We ran RPBE on rescaled r2SCAN geometries on C bound to the Pt vacancy in PtAl$_{2}$ (Fm$\bar{3}$m) (C coordinated by 8 Al) (remark: not checked against measurements; the lowest interstitial has a host atom off its site, which may take a high barrier to reach; in the undisturbed crystal it would dissolve less, bind to vacancies more strongly and perhaps move faster) and found that its E$_{b}$ of interstitial C to the vacancy (no ZPE, E$_{b}$ > 0 for attraction) is 2.07 eV and its vacancy trap binding energy for the carbon interstitial (attraction positive, r2SCAN ZPVE included) is 2.12 eV.

We ran r2SCAN on C bound to the Si vacancy in ZrSi$_{2}$ (Cmcm) (lowest-energy Si site, C coordinated by 2 Si) (remark: not checked against measurements) and found that its E$_{b}$ of interstitial C to the vacancy (no ZPE, E$_{b}$ > 0 for attraction) is 1.54 eV and its interstitial C–vacancy binding energy including zero-point energy (positive = attractive) is 1.59 eV.

When C trapped at a vacancy of Ti in Ti5Si3 (P63/mcm) (the lowest of the inequivalent Ti sites, C next to 5 Ti) is calculated with PBEsol on rescaled r2SCAN geometries (remark: not checked against measurements; includes the vacancy's move to another kind of site; a site further from the vacancy may bind it more), the E$_{b}$ of interstitial C to the vacancy (no ZPE, E$_{b}$ > 0 for attraction) is -1.53 eV and the vacancy trap binding energy for the carbon interstitial (attraction positive, r2SCAN ZPVE included) is -1.53 eV.

When vacancy-trapped carbon in W (Pm$\bar{3}$n) (lowest-energy W site, C coordinated by 6 W) is calculated with PBEsol on rescaled r2SCAN geometries (remark: not checked against measurements), the E$_{b}$ of interstitial C to the vacancy (no ZPE, E$_{b}$ > 0 for attraction) is 1.92 eV and the vacancy trap binding energy for the carbon interstitial (attraction positive, r2SCAN ZPVE included) is 1.96 eV.